We ran HSE06 hybrid DFT on AlBP2 (Pmn2_1) and found that its volume per atom is 16 Å³/atom.
When Co3Cu4 (R3) is calculated with GGA-PBEsol, the volumetric mass density is 9.366 g cm⁻³, the ⟨dNN⟩ is 2.456 Å, the a-axis length is 6.593 Å, the c lattice constant is 6.089 Å and the mean nearest-neighbour (NN) distance of cobalt for a coordination number of 12 is 2.487 Å.